Computed values

crystal & symmetry & functional & shear modulus [GPa] & Young's modulus [GPa] \\
\hline
tetragonal Ca3YO4 & I4/mmm, no. 139 & DFT-PBEsol & 87 & 213 \\
orthorhombic Rb2TlCdGaSe4 & P212121, no. 19 & DFT-r2SCAN & 9 & 22 \\
rhombohedral TiNbO2 & R-3m, no. 166 & DFT-r2SCAN & 115 & 297 \\
monoclinic copper titanate & C2/m, no. 12 & r²SCAN+U & 62 & 156 \\
orthorhombic TiTaO4 & Cmm2, no. 35 & DFT-PBEsol & 96 & 252 \\
hexagonal indium monosulfide & P63/mmc, no. 194 & DFT-r2SCAN & 13 & 33 \\
tetragonal Al4Si3O12 & I4122, no. 98 & DFT-r2SCAN & 111 & 283 \\
cubic CsAuSi2Cl6 & Pa-3, no. 205 & DFT-r2SCAN & 5 & 12 \\